When Hf$_2$Au$_3$In$_3$ [P-4m2] is calculated with GGA-PBE, the unit-cell parameter a is 4.290 angstrom, the unit cell dimension c is 8.818 angstrom, the theoretical density is 13.22 g/cc, the nearest-neighbor distance averaged over all atoms is 3.030 angstrom and the mean Hf–neighbor distance (12 nearest neighbors) is 3.062 angstrom.
We ran HSEsol on Bi substituting for Se (site 2 of 2) in WSSe [P-6m2] (1 in 16) (remark: doubtful: a missing or small moment may come from starting with too little spin, or none) and found that its calculated E$_{LUMO}$ − E$_{HOMO}$ is 0.000 eV, its net spin magnetisation per cell is 0.000 μ_B and its maximum local spin moment is 0.000 μ_B.
When a neutral O vacancy (site 1 of 4) in LaYNb2O8 [C2] (24-atom cell, from the pure elements) is calculated with GGA-PBE (remark: doubtful: it includes the strain energy of another functional's geometry), the E$_f$ is 5.44 eV.
We ran r²SCAN on ordered Cd$_{0.125}$Hg$_{0.625}$Zn$_{0.25}$S$_{0.5}$Se$_{0.5}$ [Amm2] and found that its mean Hg–neighbor distance (4 nearest neighbors) is 2.618 angstrom.